First-principles data

At the scalar-relativistic CCSD(T) level, the scandium–antimony neutral-atom pair in isolation (most stable electronic state found, E = 0 for the dissociated atoms) (remark: not checked against measurements) shows an interatomic potential at 0.25 Å of 10969.1 eV, an interatomic potential at 0.3 Å of 7135.4 eV, an interatomic potential at 0.35 Å of 4811.4 eV, an interatomic potential at 0.4 Å of 3378.3 eV, an interatomic potential at 0.45 Å of 2454.5 eV and an interatomic potential at 0.5 Å of 1836.3 eV.

At the PBEsol level, the band of the antisymmetric Mo-Cl stretch of Cl bonded to Mo (mixed with the skeletal bend at Mo bonded to four Cl and two O; skeletal bend at Si bonded to four O; 2 modes per cell) at the reacting site before the step O-H* + O-MoCl4* → (O)2MoCl3* + HCl (earlier: MoCl5 binds at O-H and loses Cl as HCl) on a-SiO<sub>2</sub> with 4.1 surface OH sites per nm² (cell area 1.5 nm²) (remark: not checked against measurements; one small patch, and a learned potential made the glass; less sure, as it couples to atoms that were held) shows an infrared intensity per cell for polarization perpendicular to the surface of 11 km/mol.

According to PBE0-D3(BJ)//ωB97X-D3(BJ), the gas-phase ion-pair formation e⁻ + Hf(EtCp)(NMe2)2 → Hf(EtCp)(NMe2)⁺ (rearranged) + NMe2⁻ + e⁻ (remark: not checked against measurements) has a reaction threshold energy from thermochemistry at 0 K of 8.52 eV.

According to rev-vdW-DF2, CCCC/C54-TiSi<sub>2</sub>(111) (Si-terminated) (remark: the surface itself rearranges) has a shortest C–Si bond length between adsorbate and surface of 1.87 Å, a shortest C–Ti bond length between adsorbate and surface of 2.17 Å and a longest C-C bond length in the adsorbate of 1.47 Å.

According to LDA, antipolar orthorhombic (Pbca) ZrO2 with Ce on 6.25% of the cation sites (clamped to the polar phase's (001) plane at +1% biaxial strain, in its own lowest orientation, one quasi-random Zr30Ce2O64 cell) (remark: not checked against measurements) has a shortest lattice parameter of the pseudocubic cell of 4.976 Å, a length of the middle pseudocubic axis of 5.094 Å and a max(a<sub>pc</sub>, b<sub>pc</sub>, c<sub>pc</sub>) of 5.281 Å.

According to transition-state theory on HSE06-D3(BJ)//r²SCAN+rVV10, trimethylaluminium adsorbed on Cu2O(100) with 5.6 bridging OH per nm² (a model of copper's native oxide) (1.43 nm² cell, gas at 10 Pa) (remark: not checked against measurements) has a log10 θ<sub>mol</sub>,eq (fractional, non-reactive) at 250 °C of -0.3.

At the optB88-vdW//rev-vdW-DF2 level, the loss of one H atom from adsorbed CH<sub>3</sub>C(N)NCH<sub>2</sub>O to the Cu(111) surface, leaving CH<sub>3</sub>C(N)NCHO* and H* (remark: the same calculation in rev-vdW-DF2 missed its lab check) shows a barrier height from the adsorbed reactant to the transition state of 0.79 eV.

According to PBE0-D3(BJ)//ωB97X-D3(BJ), gaseous BeO (name: beryllium monoxide) (remark: not checked against measurements) has a vertical IP of 9.92 eV, an adiabatic ionization energy of 9.71 eV, a vertical first electron affinity of 2.24 eV, an adiabatic electron affinity of 2.28 eV and an anion vertical detachment energy of 2.32 eV.

According to r2SCAN, a Ga atom (neighbours O at 1.79, 1.84 and 1.85 Å; H at 1.60 Å; nearest metal Ga at 2.83 Å; 1.6 Å from the defect) at interstitial H (charge -1; as H on metal; nearest metals Ga at 1.6 Å, Zn at 1.8 Å, Ga at 2.9 Å, Ga at 3.2 Å and Zn at 3.2 Å) in a-GaZnO (Ga:Zn = 2:1) (remark: not checked against measurements; a learned potential made the glass; usually not the lowest form at this charge; includes a lasting rearrangement of the glass; without the cell's charged background, about 0.2 eV higher per unit of positive charge; with the core hole its sign may differ) has a Ga 1s BE shift (initial state only) vs. mean Ga BE of the defect-free film of 0.34 eV and a defect-induced initial-state shift in the Ga 1s binding energy of the same atom of 0.13 eV.

At the HSE06 level, the V<sub>O</sub>–Mg<sub>Zr</sub> center in m-ZrO<sub>2</sub> (lowest-energy structure taken separately for each charge) (remark: not checked against measurements) shows a (0/-1) defect level above the top of the valence band of 4.36 eV, a rate of change with pressure of E<sub>T</sub> − E<sub>V</sub> for the (0/-1) level of 2 meV/GPa and a linear pressure coefficient of E<sub>CBM</sub> − ε(0/-1) of -5 meV/GPa.

According to PBEsol (partly with r²SCAN force constants) + T-matrix and Boltzmann transport, V_O in ZnInGaO<sub>4</sub> (R3m) (1 × 10²⁰ cm⁻³ defects of charge +2 on oxygen sites surrounded by 1 Zn and 3 In, ordered structural model, phonon scattering by carriers ignored, mean over crystal directions) (remark: the same calculation in r2SCAN missed its lab check on dopants that give free carriers; the defect's scattering is probably a little low; the real, disordered material conducts heat much less well; a lower structure may have been missed; this charge state may not be the stable one) has a LTC at 300 K with a 20 nm boundary MFP of 4.77 W/mK, a LTC at 300 K with a 100 nm boundary MFP of 7.90 W/mK and a LTC at 300 K with a 1000 nm boundary MFP of 13.1 W/mK.

At the r²SCAN-D4//ωB97X-D3(BJ) level, RuO<sub>4</sub> + HCHO → RuO<sub>2</sub>(HCOO)(OH) (addition, gas phase) (remark: not checked against measurements) shows a heat of reaction ΔH at 298 K of -203.9 kJ/mol.